Calculated properties

We ran r²SCAN on LaCrB4 (Pbam) and found that its C44 is 191 GPa, its C55 is 190 GPa and its C66 is 130 GPa.

When Pu₄AsBr₅ (C2/m, no. 12) is calculated with r²SCAN+rVV10, the DOS at the Fermi level (SOC included) is 1.14 per eV per atom.

We ran r²SCAN+rVV10 on the rubidium silver thorium sulfide RbAgThS₃ (Cmcm, no. 63) and found that its C44 is 11.7 GPa, its C55 is 27.2 GPa and its C66 is 18.5 GPa.

We ran r²SCAN on NaYCr2O8 (I-4m2) and found that its dNN(Cr–O) is 1.64 Å, its dNN(Y–O) is 2.32 Å and its dNN(Na–O) is 2.36 Å.

We ran r²SCAN on Ni9ZnSi2 (P4/mmm) and found that its reflectivity at 450 nm is 63 %, its reflectivity at 550 nm is 67 %, its reflectivity at 633 nm is 68 % and its reflectivity at 650 nm is 68 %.

When the yttrium gold selenide Y₆Au₂Se (P2₁/c, no. 14) is calculated with r²SCAN, the partial DOS of Y 4d states at EF per eV and Y atom is 0.87, the partial DOS of Au 5d states at EF per eV and Au atom is 0.061 and the partial DOS of Se 4p states at EF per eV and Se atom is 0.043.

When C₅H₅CoN₂S₂ (P2₁/c, no. 14) is calculated with r²SCAN+rVV10 shifted to the HSE06 gap, the static refractive index n(0) is 2.07, the ion-clamped dielectric constant is 4.29, the 589 nm refractive index is 2.20, the long-wavelength birefringence is 0.465, the birefringence at 589 nm is 0.603 and the constringence is 8.9.

We ran r²SCAN shifted to the HSE06 gap on the sodium chromium oxide Na₂Cr₂O₇ (P1̄, no. 2) and found that its refractive index n for 589 nm light polarised at 29° to the c axis is 1.96, its refractive index n at 17° from [010] (λ = 589 nm) is 2.06 and its index of refraction at 589 nm along a principal axis tilted 23° from a is 2.09.

When the Sc-Rh-Pd-Ga compound Sc₄RhPdGa₂ (R3̄m, no. 166) is calculated with r²SCAN, the reflectivity at 450 nm is 36 %, the reflectivity at 550 nm is 32 %, the reflectivity at 633 nm is 34 % and the reflectivity at 650 nm is 37 %.

We ran r²SCAN with spin–orbit coupling on sillenite Bi₂₅FeO₄₀ (P23, no. 195) and found that its spin part of the magnetisation is 0.05 T.

We ran r²SCAN+rVV10 on Rb2FeTe2 (Ibam) and found that its Te 5p electron count per atom (filled states) is 5.1 and its mean energy of the filled tellurium 5p states measured from the valence band edge is -2.01 eV.

We ran r²SCAN on the Hf-Rh-Ir compound Hf₂Rh₃Ir₃ (Pmmm, no. 47) and found that its C11 is 406 GPa, its C12 is 216 GPa, its C13 is 190 GPa, its C22 is 395 GPa, its C23 is 201 GPa and its C33 is 409 GPa.